1. Fe2NiAs [I4/mmm], (100) face, 7.0 Å film: TM work function 4.43 eV
2. YAu4Zn3 [R-3m], (10-10) face, 3.8 Å film: DFT-LDA work function 4.56 eV
3. SrRhGa [P4/nmm], (100) face, 17.4 Å film: optB88-vdW (remark: doubtful) work function 2.57 eV
4. PtBiSb [P213], (001) surface, 13.2 Å film: r2SCAN meta-GGA work function 4.47 eV
5. RuNi2Cu2 [R-3m], (10-11) face, 6.6 Å film: rev-vdW-DF2 work function 4.89 eV
6. LiVF4 [Cmmm], (100) face, 9.6 Å film: rMS-RPBEl work function 6.69 eV
7. CaMgBi [I4/mmm], (100) face, 9.0 Å film: DFT (PBEsol) work function 3.67 eV
8. Ni3In4 [C2/m], (001) surface, 9.8 Å film: HSE06 hybrid DFT work function 4.20 eV
9. ordered Hf0.5Ti0.5MoN2 [C2/m], (010) face, 5.8 Å film: HSE06 hybrid DFT work function 2.98 eV
10. dicobalt germanide (Co2Ge) [P4/nmm], (001) face, 5.8 Å film: r2SCAN meta-GGA work function 4.61 eV
11. Ta3VN4 [P-6m2], (11-20) face, 7.2 Å film: DFT (PBEsol) work function 4.33 eV
12. BaSrIrGa [R3m], (11-20) face, 8.7 Å film: DFT (PBEsol) work function 2.89 eV
13. vanadium monoxide (VO), film with its surfaces parallel to the (11-20) planes, about 9 Å thick: r2SCAN meta-GGA (remark: doubtful: the cells may be in different spin or electronic states, so their differences needn't come from the stated change) work function 4.20 eV
14. SrCu3 [P63/mmc], (10-10) surface, 10.8 Å film: r2SCAN meta-GGA work function 3.41 eV
15. WRh, film with its surfaces parallel to the (110) planes, about 8 Å thick ({100} on the underlying cubic axes): rMGGAC work function 4.56 eV
16. YZrZn2 [P4/mmm], (110) face, 9.6 Å film: MS-PBEl work function 3.38 eV